## threefold-coordinated N with a dangling bond (bonded to three Ga) near the Si3N4/GaN(1-100) interface, located in GaN, interface 1 at a distance of 0.8 Å
TASK results
remark: one site in one model; shallow levels aren't counted; the carrier is trapped on other atoms nearby
stable charge with the Fermi level at the VBM of GaN: 1 e
stable charge with the Fermi level at the CBM of GaN: -1 e

## N vacancy with added H near the interface of SiO2 on the polar faces of GaN, 1.3 Å deep in GaN, interface 1, Ga-face (0001) GaN/SiO2
r2SCAN results
remark: one site in one model; shallow levels aren't counted; the passivant doesn't stay bonded at the defect; includes a wider rearrangement of the stack; its depth differs with its charge
stable charge with the Fermi level at the VBM of GaN: 4 e
stable charge with the Fermi level at the CBM of GaN: 0.00 e